Simulation summary

r2SCAN predicts that a (010) slab of InSn₅ (film thickness ca. 14 Å, Miller indices {110} in the underlying tetragonal lattice, Si substitution at the outermost Sn positions) has an electron work function of 4.91 eV. rev-vdW-DF2 predicts that the Ti₄IrRh (110) surface in P4/mmm (t_film = 8.6 Å) (remark: doubtful: it includes the strain energy of another functional's geometry) has a surface energy of 2.43 J/m2. BLYP+D3 gives K2CdSbH in P21/m a calculated minimum direct band gap of 0.966 eV. HSEsol predicts that a neutral B interstitial in Pd2In in C2/m (36-atom cell) has an electronic density of states near the Fermi level (within about 0.4 eV) of 0.266 states/eV per atom. HSE06 predicts that Mg2HgZnS4 in I-42m has a calculated energy gap of 2.82 eV. HSE06 predicts that the ordered W₁.₅Mo₀.₅Cr (110) surface in P4/mmm (t_film = 8.6 Å) has a calculated energy gap of 0.00 eV. r2SCAN predicts that Sc12ZnIn3 in P4/mmm has an electronic density of states near the Fermi level (within about 0.4 eV) of 1.378 states/eV per atom. r2SCAN gives EuOBr in P4/nmm a calculated energy gap of 0.00 eV. HSE06 gives the point defect Mg_Bi in HfZrBi in Pnma (substitution level 1/8) an electronic density of states near the Fermi level (within about 0.4 eV) of 0.678 states/eV per atom. r2SCAN+SOC gives the (001) surface of AgCuSb in P4/nmm (12.6 Å film) a surface energy of 0.50 J/m2. r2SCAN predicts that the point defect Zr_Ti in calcite-type TiBO₃ (substitution level 1/8) (remark: doubtful: the cells may differ in a second way, such as a distortion that only some of them made, so their differences needn't come from the stated change) has a substitutional energy of -1.11 eV. r2SCAN predicts that the neutral point defect Caᵢ in Ca₃Cu₄ in R3̄ (copper-rich, 28 atoms/cell) (remark: doubtful: it includes the strain energy of another functional's geometry) has a defect formation energy of 0.87 eV. r2SCAN predicts that the neutral point defect B_P (site 1 of 7) in Ga₄Al₂BP₇ in R3m (56 atoms per supercell) (remark: doubtful: the result may have an error that comes from the set-up or the analysis) has an average outward breathing displacement of the defect's nearest neighbours of -0.155 Å. HSE12 gives the ordered In₀.₆Al₀.₄P₀.₈As₀.₂ (010) surface in Imm2 (t_film = 8.1 Å) an ionisation energy of 5.78 eV. HSE06+D3(BJ) gives the point defect As_Se (site 3 of 7) in TiSn₃SSe₇ in Pm (substitution level 1/14) a calculated energy of the lowest unoccupied state relative to the highest occupied state of 0.000 eV. HSEsol predicts that the neutral point defect Nᵢ in La₉In₃C₂ in P3̄m1 (28 atoms per supercell) has an electronic density of states near the Fermi level (within about 0.4 eV) of 0.481 states/eV per atom.